Calculated properties

optPBE-vdW gives AuMnS$_{2}$ (space group P2/c) a net magnetic moment μ of 0.50 μ_B/atom.
PBEsol gives Fe6AlCd (space group P-4m2) (2 + 2 superlattice) a net magnetic moment μ of 1.64 μ_B/atom.
WC gives ordered Mg$_{0.5}$Cd$_{0.5}$CoNiIn (space group P$\bar{4}$m2) ((1,1) superlattice) a net magnetic moment μ of 0.11 μ_B/atom.
PBEsol gives Li2TiCrSe4 (space group P2/m) a net magnetic moment μ of 0.47 μ_B/atom.
PBEsol gives Nb$_{2}$CoIrNi$_{8}$ (space group Pmn2$_{1}$) ((2,2) superlattice) a net magnetic moment μ of 0.24 μ_B/atom.
r2SCAN predicts that MnPd2Pt2Ni3 (space group P4/nmm) (2 + 2 superlattice) has a net magnetic moment μ of 0.96 μ_B/atom.
optB86b-vdW+SOC gives VSnO$_{4}$ (space group Cmmm) ((1,1) superlattice) a net magnetic moment μ of 0.17 μ_B/atom.
PBEsol predicts that MoIrCo2 (space group Ama2) has a net magnetic moment μ of 0.19 μ_B/atom.
PBEsol predicts that TaNbCo$_{3}$Ru (space group P2/m) ((1,1) superlattice) (remark: doubtful) has a net magnetic moment μ of 0.04 μ_B/atom.
PBEsol predicts that Ti$_{2}$AgAu (space group P2/m) ((2,2) superlattice) has a net magnetic moment μ of 0.22 μ_B/atom.
PBEsol gives Fe$_{2}$Pt$_{3}$Co (space group P4/mmm) a net magnetic moment μ of 1.45 μ_B/atom.
r2SCAN gives La$_{2}$AlFeO$_{6}$ (space group R$\bar{3}$m) ((2,2) superlattice) a net magnetic moment μ of 0.38 μ_B/atom.
HSE06 gives Li2MnBr2Cl2 (space group Pmm2) (2 + 2 superlattice) a net magnetic moment μ of 0.71 μ_B/atom.
PBEsol gives Pd$_{2}$Pt$_{2}$CoNi (space group P4mm) ((1,1) superlattice) a net magnetic moment μ of 0.70 μ_B/atom.
SCAN predicts that TiCu$_{2}$Al (space group P4/mmm) has a net magnetic moment μ of 0.24 μ_B/atom.
rMS-RPBEl predicts that HfVS4 (space group P-3m1) has a net magnetic moment μ of 0.17 μ_B/atom.